First-principles data

formula, case, functional, remark, result
elementary step Ta(NH3)Br3(ad) → TaBr3(ad) + NH3(ad) on ε-TaN(10-11) terminated by N atoms, -, RPBE//rev-vdW-DF2, this method puts whole depositions too far uphill, ΔE_rxn (species adsorbed separately) -0.44 eV
decomposition of surface-bound Ni(NO) to Ni* and NO* on Al/Ni-terminated NiAl (110), -, r2SCAN+rVV10//rev-vdW-DF2, this method puts whole depositions too far uphill, ΔE_rxn (species adsorbed separately) 0.20 eV
the reaction CCHCHC(CH)CHC* + O* → CCHCHC(C)CHC* + OH* on Ru(0001), -, rev-vdW-DF2, not checked against measurements, ΔE_rxn (species adsorbed separately) 0.50 eV
amorphous SiO2 with 4.1 OH per 100 Å² of surface, "reaction [C4H9O3P]H* + Ru(EtCp)(dmpd) → [C4H9O3P]Ru(EtCp)* + Hdmpd (Ru(EtCp)(dmpd) = (2,4-dimethylpentadienyl)(ethylcyclopentadienyl)ruthenium) at a full inhibitor layer of butylphosphonic acid (bound by BuPO3H2 + OH* → PC4H10O3* + H2O; 3.4 per nm²), 1.45 nm² cell", rev-vdW-DF2//r2SCAN+rVV10, not checked against measurements; one patch of a glass that a learned potential made; the slab has a lower form, reaction energy from the separated reactants to the adsorbed products -0.18 eV
surface reaction cyclo[CH(SiCl3)CHCHCHCH](ads) → Cp(ads) + SiCl3(ads) on tetragonal MoSi2(112) with Si termination, -, rev-vdW-DF2, not checked against measurements; the surface itself rearranges, ΔE_rxn (species adsorbed separately) -0.08 eV
the reaction CH3C(CH3)N* → CH3C(CH2)N* + H* on Si-terminated NiSi2(111), -, RPBE//rev-vdW-DF2, not checked against measurements, ΔE_rxn (species adsorbed separately) 0.35 eV
surface reaction CH2C(O)CHCHCHC_ads → CH2C(O)CCHCHC_ads + H_ads on single-crystal Rh(211), -, RPBE//rev-vdW-DF2, not checked against measurements, ΔE_rxn (species adsorbed separately) -0.03 eV
MoH2* + H* → MoH* + H2* step on the (110) surface of Mo, -, optB88-vdW//rev-vdW-DF2, this method puts whole depositions too far uphill, ΔE_rxn (species adsorbed separately) 1.04 eV